DFT results

With TASK, we obtain for Cu$_2$ZnGaSi$_2$P$_3$S$_3$ (P2, monoclinic) a calculated difference between the minimum direct gap and the fundamental gap with the TASK functional of 0.02 eV.
Calculations on Pt$_2$SnS$_6$ (P$\bar{3}$m1, trigonal) with TASK yield a calculated difference between the minimum direct gap and the fundamental gap with the TASK functional of 0.56 eV.
Calculations on Ag$_3$GeF$_7$ (Cm, monoclinic) with TASK yield a calculated difference between the minimum direct gap and the fundamental gap with the TASK functional of 0.31 eV.
Calculations on GeSi4S6 (F-43m) with TASK yield a calculated difference between the minimum direct gap and the fundamental gap with the TASK functional of 0.00 eV.
With TASK, we obtain for Li3YAs2 (P-3m1) a calculated difference between the minimum direct gap and the fundamental gap with the TASK functional of 1.10 eV.
Calculations on In$_2$MoO$_6$ (P321, trigonal) with TASK yield a calculated difference between the minimum direct gap and the fundamental gap with the TASK functional of 0.00 eV.
Calculations on GeSiAs$_2$ (R3m, rhombohedral) with TASK yield a calculated difference between the minimum direct gap and the fundamental gap with the TASK functional of 0.96 eV.
Calculations on La3Ti2Ge4N11 (Pc) with TASK yield a calculated difference between the minimum direct gap and the fundamental gap with the TASK functional of 0.10 eV.